Computed values

CsBeVS3 (R3m) / r²SCAN (remark: the magnetic order is undecided) / net magnetization: 0.33 μB/atom
cubic palladium hydride Pd4H3 (Pm-3m, cubic) / r²SCAN / net magnetization: 0.00 μB/atom
tetragonal niobium dioxide (I41/amd, tetragonal) / r2SCANh / density: 5.91 g/cm3 / signed distance to the hull of all other phases (positive above): 101 meV per atom; vs experiment: NbO2 (I41/a): density 5.9 g/cm³ (X-ray)
monoclinic aluminum ruthenium oxide Al2RuO5 (C2/c, monoclinic) / r2SCAN+U / atomic volume: 9.5 Å^3/atom
tetragonal silver indium sulfide / HSE / theoretical E_gap: 1.48 eV; vs experiment: band gap 1.9 eV (chalcopyrite, direct, at unspecified low temperature, electroreflectance)
tetragonal titanium oxide Ti4O5 (I4/m, tetragonal) / r2SCAN+U (remark: not an altermagnet) / spin polarisation of the current along its most favourable direction: 0.00 % / maximum altermagnetic spin splitting: 0.00 eV / mean altermagnetic band splitting: 0.000 eV
orthorhombic Cu2GeSiO6 (Pmma, orthorhombic) / r2SCAN+U / modulus of elasticity in shear: 29 GPa / E: 73 GPa
B2 FeCo (Pm-3m, cubic) / r²SCAN / net magnetization: 2.41 μB/atom; vs experiment: saturation moment per atom 2.4 μB (nearly complete atomic order)
orthorhombic copper metasilicate (Pmma, orthorhombic) / a test of r2SCAN+U+rVV10's magnetic order (no splitting calculated) (remark: not an altermagnet, but too close in energy to one to be ranked) / mean altermagnetic spin-splitting energy calculated with the HSE06 hybrid functional: 0.000 eV
Mn2SiO5 (C2/c) / r2SCAN+U / largest atomic magnetic moment: 3.33 μ_B / spontaneous magnetization: 0.00 T / ferromagnetic stabilization energy relative to the lowest competing magnetic order: -41.8 meV per magnetic atom
orthorhombic titanium manganese copper oxide Ti3Mn2CuO (Imm2, orthorhombic) / r²SCAN / theoretical E_gap: 0.00 eV
RbAgSnBi2 (Pnma) / r²SCAN / net magnetization: 0.00 μB/atom